Computed values

Calculations on Cs2ZrCl6 in P-3m1 (+1.5% uniaxial strain along [1-100]) with PET-OMAD-S (machine-learned potential) (remark: without LO-TO splitting) yield a highest-frequency Γ mode without LO–TO splitting of 313 1/cm.
With optB88-vdW, we obtain for SnCa$_2$Te$_3$ in P$\bar{3}$m1, #164 an electron band mass of 0.23 m_e.
Calculations on Sn$_2$CdPbTe$_2$Se$_2$ in Pmmm, #47 with DFT (r2SCAN) yield a maximum zone-centre vibrational frequency of the computational cell of 137.2 1/cm.
With PET-OMAD-S (machine-learned potential), we obtain for In$_2$ZnTi in P4/mmm, #123 (constrained to the ScZnIn$_2$ lattice) (remark: without LO-TO splitting) a highest-frequency Γ mode without LO–TO splitting of 195 1/cm.
Calculations on ZrSrO$_2$Te in P4mm, #99 with DFT-PBEsol yield an electron band mass of 0.39 m_e.
Calculations on B$_5$N$_4$Sb in I$\bar{4}$, #82 with PET-MAD-S 1.6+D3(BJ) (machine-learned potential) yield a B$_0$ of 201 GPa.
Calculations on CuCsSe in Cmcm, #63 (under uniaxial strain of -2.4% in the [100] direction) with DFT (LDA) yield a calculated energy gap of 1.69 eV.
Calculations on PtSiGe in Pmn2$_1$, #31 with vdW-DF3-opt2 yield a formation energy from the elements of -0.39 eV atom⁻¹.